DFT results

freestanding (0001)-oriented film of wurtzite AlN (P63mc, 6 cation layers thick), 2×2 surface unit cell (33 Å²) with 1 each of NH2⁻ and H⁺ adsorbed on the positive and negative sides, respectively by PBEsol on r²SCAN+rVV10 geometries (remark: not checked against measurements; unsure, as the film's gap is nearly or fully closed in r2SCAN+rVV10; without spin, though a triplet is lower in r2SCAN+rVV10; includes the effect of the field from its faces' net charge; it may have no barrier to the lower form; only metastable) -> slab energy in excess of the bulk crystal and free NH3 at 0 K, divided by the total area of both surfaces 2.401 J m-2, ΔE vs. bulk WZ (P63mc) + free NH3 at 0 K 416.2 meV per cation
isolated slab with 8 metal-atom layers built from bulk ferroelectric Pca21 Hf0.5Zr0.5O2 in the (101) orientation, polar c axis, alternating Hf/Zr planes, 1 × (O → 2 Cl) per 37 Å² surface cell on each side by r²SCAN on r²SCAN+rVV10 geometries (remark: not checked against measurements; includes the effect of the field from its faces' net charge; it may have no barrier to the lower form; only metastable) -> surface excess energy per unit area, averaged over the top and bottom surfaces and referenced to the crystal and free HCl and H2O at 0 K 0.795 J m-2, energy with respect to the bulk monoclinic (P21/c) phase and isolated HCl and H2O molecules at 0 K 283.0 meV per cation
unsupported 8-cation-layer HfO2 (112) slab cleaved from the tetragonal P42/nmc phase, hkl in the 3.6 × 3.6 × 5.2 Å cell setting, 3 NH3/36 Å² adsorbed on each face by LDA on r²SCAN+rVV10 geometries (remark: not checked against measurements; the film left that phase as it relaxed, and what it became depends on the search) -> slab energy in excess of the bulk crystal and free NH3 at 0 K, divided by the total area of both surfaces -0.272 J m-2, relative energy ΔE taking the bulk m-phase (P21/c) and isolated NH3 at 0 K as zero 37.5 meV per cation
a free-standing (0001) film of 4 cation layers cut from hexagonal (P-3m1) La2O3, indexed on a 3.9 × 3.9 × 6.1 Å cell, 2×2 cell, with 1 × (O replaced by 2 Cl) on each face per 53 Å² cell by LDA on r²SCAN+rVV10 geometries (remark: not checked against measurements; the film left that phase as it relaxed, and what it became depends on the search) -> surface excess energy per unit area, averaged over the top and bottom surfaces and referenced to the crystal and free HCl and H2O at 0 K 0.096 J m-2, energy relative to the bulk hexagonal (P-3m1) phase and free HCl and H2O at 0 K 40.1 meV per cation, ΔE per O → 2 Cl exchange vs. the bare slab (HCl in, H2O out, negative if favorable) -2.902 eV, magnitude of the vacuum-level offset between the two faces 0.00 eV